compound & symmetry & system & theory & remark & result \\
\hline
ordered Sc$_2$Hf$_{0.5}$Ti$_{0.5}$In$_3$ & I4/mmm, #139 & - & PET-OMat-S (machine-learned potential) & - & V/N 21.8 Å3/atom \\
SrSiAs$_2$ & I-42d, #122 & - & r²SCAN+D3(BJ) & doubtful & one-third of the trace of the high-frequency dielectric tensor 9.529; n$_{avg}$ (long-wavelength limit, mean over directions) 3.087 \\
YZrF$_6$ (yttrium zirconium fluoride) & Fm-3m, #225 & [110] axis strained uniaxially by +1.5% & r²SCAN+rVV10 & - & DOS near E$_F$ (about ±0.2 eV) 0.944 states/eV per atom; strain energy E$_s$ -0.309 meV/atom; uniaxial stress σ (positive in tension) -0.313 GPa \\
CuIn$_3$Sb$_2$Te$_2$ & P-4m2, #115 & [100] axis strained uniaxially by -3% & HISS & - & computed minimum direct energy gap 0.817 eV; strain energy E$_s$ 6.394 meV/atom; uniaxial stress σ (positive in tension) -2.130 GPa \\
Pt$_2$Si$_2$S$_5$O & Cm, #8 & - & rVV10 & - & electron effective mass 0.49 m_e \\
TiNbS (titanium niobium sulfide) & P4/nmm, #129 & - & GFN1-xTB (tight binding) & doubtful: it relaxed to a cell whose proportions differ from the given one's by over 8% & DOS near E$_F$ (about ±0.4 eV) 2.380 states/eV per atom; largest normal-mode wavenumber at the simulation cell's Brillouin-zone center 351.1 cm-1 \\
Hf$_3$V$_3$C$_5$N & P4/mmm, #123 & - & DFT-PBEsol & - & DOS near E$_F$ (about ±0.4 eV) 0.513 states/eV per atom; largest local magnetic moment (spin contribution) 0.175 Bohr magnetons \\
ω-titanium & - & [1-100] axis strained uniaxially by +2.4% & GFN1-xTB (tight binding) & without LO-TO splitting & maximum zone-center phonon frequency (no LO-TO splitting) 278 cm-1 \\
ZrNb$_3$C$_2$P$_2$ & P3m1, #156 & - & r²SCAN+SOC & doubtful: it includes the strain energy of another functional's geometry & E$_{form}$ -1.02 eV atom⁻¹ \\
ordered SnSSe$_{0.5}$Te$_{0.5}$ & P3m1, #156 & [1-100] axis strained uniaxially by +1% & vdW-DF-cx & - & V/N 25.9 Å3/atom \\
SrRhGe$_3$ (strontium rhodium germanide) & I4mm, #107 & pressure: 2.5 GPa & hybrid DFT (HSE06) & - & V/N 19.5 Å3/atom \\
Ag3PS4 & P-43m & - & PET-OMAD-S (machine-learned potential) & - & Hill shear modulus 18.61 GPa; VRH Young's modulus 50.92 GPa; c$_{11}$ 81.42 GPa; c$_{12}$ 55.55 GPa; c$_{44}$ 23.76 GPa; Poisson's ratio (Voigt–Reuss–Hill average) 0.368 \\